crystal & case & functional & remark & result \\
\hline
V_O near the interfaces of SiO$_2$ on polar-terminated Al$_{0.25}$Ga$_{0.75}$N & 1.8 Å into the amorphous SiO2 from interface 2, the N face, (000-1), of Al0.25Ga0.75N against SiO2, at a site bonded to 1 Ga + 1 Si, Fermi level at the VBM of Al0.25Ga0.75N, against O2 molecules & r²SCAN & one site in one model; not checked against measurements & ΔE$_f$, charge state 0 4.06 eV \\
an O vacancy near the interface of Al2O3 on Ga-terminated GaAs(001) & 4.7 Å into the amorphous Al2O3 from interface 2, the lower cation-terminated (001) face of GaAs against Al2O3, at a site bonded to 4 Al, Fermi level at the VBM of GaAs, against O2 molecules & r²SCAN & one site in one model; not checked against measurements & ΔE$_f$, charge state +1 6.18 eV; ΔE$_f$, charge state 0 6.93 eV \\
CH2CH2C(O)CHCCCH adsorbed on Ir(100) & - & r2SCAN+rVV10//rev-vdW-DF2 & the same calculation in rev-vdW-DF2 missed its lab check & reaction energy to form it from the gases CH$_4$, H$_2$O and H$_2$ 6.79 eV \\
H interstitial defect near the HfO$_2$–GaAs(110) interface & 6.2 Å into the GaAs from interface 2, the lower (110) face of GaAs against HfO2, bonded to 1 As + 1 Ga at charge +1, bonded to 1 Ga at charge -1, Fermi level at the VBM of GaAs, against H2 molecules & HSE06 & one site in one model; not checked against measurements & ΔE$_f$, charge state 0 2.05 eV; ΔE$_f$, charge state -1 2.39 eV \\
CH$_3$O* on Al-terminated Ni$_2$Al$_3$(10-11) & - & rev-vdW-DF2 & this method missed its lab check & reaction energy to form it from the gases CH$_4$, H$_2$O and H$_2$ -0.81 eV \\
Zn_i near the a-HfO$_2$/a-In$_3$GaZn$_2$O$_8$ interface & 3.9 Å into the amorphous HfO2 from interface 2, bonded to 5 O at charge +2, Fermi level at the VBM of amorphous In3GaZn2O8, against hcp Zn & HSE06 & one site in one model; a hybrid's energy for a metal is a doubtful reference; not checked against measurements & ΔE$_f$, charge state +2 -5.37 eV \\
CHCN* on Al-terminated NiAl(100) & - & r2SCAN+rVV10//rev-vdW-DF2 & the same calculation in rev-vdW-DF2 missed its lab check & reaction energy to form it from the gases CH$_4$, NH$_3$ and H$_2$ 2.24 eV \\
one F atom replacing one O atom in a-InGaZnO$_4$ & O site originally coordinated by two Ga (1.84, 1.88 Å) and one Zn (2.03 Å), Fermi level at the CBM, referenced to ½F$_2$ and ½O$_2$ & r²SCAN & a learned potential made the glass; not checked against measurements; one site in one model; includes a lasting rearrangement of the glass & ΔE$_f$ (charge +1) -1.00 eV \\
C_Si near the nitrided SiO$_2$/4H-SiC(11-20) heterointerface & 6.8 Å into the 4H-SiC from interface 1, at a site bonded to 4 C, Fermi level at the VBM of 4H-SiC, against graphite and Si & HSE06 & one site in one model; not checked against measurements & ΔE$_f$, charge state 0 3.75 eV \\
single H atom adsorbed on θ-CuAl$_2$(001) (Al termination) bearing 7.5 preadsorbed I per nm² & cell cross-section 1.46 nm^2 & rev-vdW-DF2 & this method missed its lab check on clean surfaces; the surface itself rearranges; may include a further rebuilding of the surface & formation energy with H$_2$(g) as the reference state 0.03 eV; change in adsorption energy relative to the clean surface (positive = weaker binding) 0.12 eV \\
SiH$_3$SiH$_2$ on Ni-terminated δ-Ni$_2$Si(100) (b < a < c setting) with 13.4 Si nm⁻² preadsorbed & cell cross-section 1.05 nm^2 & RPBE//rev-vdW-DF2 & the same calculation in rev-vdW-DF2 missed its lab check on clean surfaces; the surface itself rearranges & formation energy ΔE$_f$ with respect to gaseous SiH$_4$ and H$_2$ -0.40 eV \\
NH$_2$NH adsorbed on CH$_2$CHCHCH$_2$-precovered Ru(0001) with 2.0 CH$_2$CHCHCH$_2$ per nm² & cell cross-section 1.02 nm^2 & r2SCAN+rVV10//rev-vdW-DF2 & the same calculation in rev-vdW-DF2 missed its lab check on clean surfaces & formation energy ΔE$_f$ with respect to gaseous NH$_3$ and H$_2$ 0.52 eV; change in adsorption energy relative to the clean surface (positive = weaker binding) 0.47 eV \\
Ti(N(CH3)2)3Cp adsorbed on N/Ti-terminated TiN(100) & - & rev-vdW-DF2 & this method missed its lab check & E$_{form}$ vs. Ti(N(CH$_3$)$_2$)3Cp(g) -1.04 eV \\
CCOH on the (001) face of Al/Cu-terminated η2-CuAl in the b < c < a setting & - & rev-vdW-DF2 & this method missed its lab check & reaction energy to form it from the gases CH$_4$, H$_2$O and H$_2$ 3.57 eV \\
interstitial O near the interface of monoclinic HfO2(001) on amorphous SiO2 & 2.2 Å into the monoclinic HfO2 from interface 1, bonded to 2 Hf + 1 O at charge +2, bonded to 2 Hf + 1 Si at charge -2, Fermi level at the VBM of monoclinic HfO2, against O2 molecules & r²SCAN & one site in one model; the defect moves or rebonds away from this site; not converged with the cell's size; its depth differs with its charge; not checked against measurements & ΔE$_f$, charge state -1 2.55 eV; ΔE$_f$, charge state -2 3.58 eV \\
AlH(Me-amd) fragment at the Al/Ru-terminated RuAl (110) surface & Me-amd: N,N'-dimethylacetamidinate & optB88-vdW//rev-vdW-DF2 & the same calculation in rev-vdW-DF2 missed its lab check & formation energy relative to Al(s), CH$_4$(g), NH$_3$(g) and H$_2$(g) 0.70 eV \\
cyclic CH$_2$CH$_2$CH$_2$CH$_2$CH$_2$CH$_2$CH$_2$CH adsorbed on the Rh(100) surface & - & r2SCAN+rVV10//rev-vdW-DF2 & the same calculation in rev-vdW-DF2 missed its lab check & formation energy ΔE$_f$ with respect to gaseous CH$_4$ and H$_2$ 5.55 eV \\
Sn_Zn defect near the interface between amorphous Al$_2$O$_3$ and the amorphous InGaZn$_4$O$_7$ beneath it & 1.4 Å into the amorphous InGaZn4O7 from interface 2, at a site bonded to 4 O, Fermi level at the VBM of amorphous InGaZn4O7, against grey Sn and hcp Zn & HSE06 & one site in one model; includes a wider rearrangement of the stack; not converged with the cell's size; a hybrid's energy for a metal is a doubtful reference; not checked against measurements & ΔE$_f$, charge state +2 -3.13 eV \\
AlH(CH3) adsorbed on Al/Sc-terminated Al3Sc(111) precovered with 2.5 acac per nm² & 2.03 nm² cell, acac: acetylacetonate & rev-vdW-DF2 & this method missed its lab check on clean surfaces & energy of formation from Al(s) and CH$_4$(g) -0.59 eV \\
Si_i point defect near the SiO$_2$-on-Si$_3$N$_4$ interface & 2.3 Å into the amorphous Si3N4 from interface 1, bonded to 2 N at charge +2, bonded to 1 N + 3 Si at charge -2, Fermi level at the VBM of amorphous Si3N4, against Si & HSE06 & one site in one model; its rebonding leaves an atom further out short of a bond; not converged with the cell's size; not checked against measurements & ΔE$_f$, charge state +2 -0.81 eV \\
Al(CH$_3$)$_2$ClF adsorbed on Al-terminated D023-ZrAl$_3$(110) & - & RPBE//rev-vdW-DF2 & the same calculation in rev-vdW-DF2 missed its lab check & formation energy w.r.t. Al(s) + CH$_4$(g) + HCl(g) + HF(g) + H$_2$(g) -2.31 eV \\
SiF$_3$ on Si-terminated ZrSi$_2$(021) (cell axes c < a < b) & - & r2SCAN+rVV10//rev-vdW-DF2 & the same calculation in rev-vdW-DF2 missed its lab check & reaction energy to form it from the gases HF, SiH$_4$ and H$_2$ -5.09 eV \\
O vacancy near the interfaces of HfO$_2$ over SiO$_2$ on Si(001) & 0.1 Å into the amorphous HfO2 from interface 3, the second interface of SiO2 with HfO2, at a site bonded to 2 Hf + 1 Si, Fermi level at the VBM of Si, against O2 molecules & r²SCAN & one site in one model; a lower structure may be missing; not checked against measurements & ΔE$_f$, charge state +2 6.09 eV \\
N_O centre near the interface of Al$_2$O$_3$-capped Al$_{0.25}$Ga$_{0.75}$N(0001) & 4.7 Å into the amorphous Al2O3 from interface 1, the Ga face, (0001), of Al0.25Ga0.75N against Al2O3, at a site bonded to 3 Al, Fermi level at the VBM of Al0.25Ga0.75N, against N2 molecules and O2 molecules & HSE06 & one site in one model; includes a wider rearrangement of the stack; not checked against measurements & ΔE$_f$, charge state +3 3.58 eV; ΔE$_f$, charge state +2 3.06 eV; ΔE$_f$, charge state +1 4.50 eV \\
single F-for-O substitution in an amorphous oxide with cation composition In:Ga:Zn = 3:1:1 & O site with original O–In bond lengths of 2.12, 2.24, 2.34 and 2.37 Å, E$_F$ at the CBM, referenced to ½F$_2$ and ½O$_2$ & DD-PBE0 & a learned potential made the glass; not checked against measurements; one site in one model; includes a lasting rearrangement of the glass & ΔE$_f$ (charge +1) -1.17 eV \\
N(CH$_3$)$_2$-precovered (3.7 nm⁻²), Si-terminated Mo$_3$Si(110) with adsorbed SiH$_3$SiHSiH$_3$ & cell cross-section 1.35 nm^2 & rev-vdW-DF2 & this method missed its lab check on clean surfaces; the layer rearranges into a higher form than its reference, and a lower one may exist; an adsorbate has partly split; the search may have missed a lower arrangement of the layer & formation energy ΔE$_f$ with respect to gaseous SiH$_4$ and H$_2$ -1.75 eV; change in adsorption energy relative to the clean surface (positive = weaker binding) 0.35 eV \\
SiH$_3$SiH$_2$SiH$_2$* on Ni/Si-terminated NiSi(111) bearing 0.6 pre-adsorbed 1,4-diisopropyl-1,4-diazabutadiene (iPr-dad) molecules per nm² & 1.54 nm² cell, iPr-dad: 1,4-diisopropyl-1,4-diazabutadiene & RPBE//rev-vdW-DF2 & the same calculation in rev-vdW-DF2 missed its lab check on clean surfaces & formation energy ΔE$_f$ with respect to gaseous SiH$_4$ and H$_2$ 0.03 eV \\
SiH$_3$SiH$_2$SiH$_2$ on Si/Ti-terminated Ti$_5$Si$_3$(0001) & - & r2SCAN+rVV10//rev-vdW-DF2 & the same calculation in rev-vdW-DF2 missed its lab check; run without spin, with rev-vdW-DF2's change with spin added; the program warned about an electronic state; an adsorbate has partly split; some starts fell apart, so it may be short-lived & formation energy ΔE$_f$ with respect to gaseous SiH$_4$ and H$_2$ -3.19 eV \\
interstitial Zn near the a-SiO$_2$/a-InGaZnO$_4$ interface in structure model 2 & 0.0 Å into the amorphous InGaZnO4 from interface 1, bonded to 4 O at charge +2, Fermi level at the VBM of amorphous InGaZnO4, against hcp Zn & HISS & one site in one model; includes a wider rearrangement of the stack; the defect moves or rebonds away from this site; not converged with the cell's size; a hybrid's energy for a metal is a doubtful reference; not checked against measurements & ΔE$_f$, charge state +2 -6.07 eV \\